First-principles data

r²SCAN+rVV10 run on a free-standing (111) film of 5 cation layers cut from cubic P-43m HfO2, at -6% biaxial strain, bare, held to its symmetry (remark: not checked against measurements) finished: energy of the equally strained parent crystal relative to the unstrained bulk monoclinic (P21/c) phase = 318.5 meV per cation
PBEsol on r²SCAN+rVV10 geometries run on isolated slab with 8 metal-atom layers built from bulk ferroelectric Pca21 Hf0.5Zr0.5O2 in the (101) orientation, polar axis c, Hf and Zr in alternate planes, at -3% biaxial strain, bare, faces named by its polarization as cut (remark: not checked against measurements) finished: energy of the equally strained parent crystal relative to the unstrained bulk monoclinic (P21/c) phase = 124.4 meV per cation
LDA on r²SCAN+rVV10 geometries run on isolated slab with 8 metal-atom layers built from bulk ferroelectric Pca21 ZrO2 in the (101) orientation, polarization axis c, +1.5% applied biaxial strain, adsorbate-free (remark: not checked against measurements) finished: energy of the equally strained parent crystal relative to the unstrained bulk monoclinic (P21/c) phase = 77.5 meV per cation